Calculations on InSe(0001) [P6₃/mmc] covered by ThTe(111) with r²SCAN+rVV10 yield a minimum distance across the interface d_min of 2.84 angstrom and an interface dipole (ID) of -2.54 eV.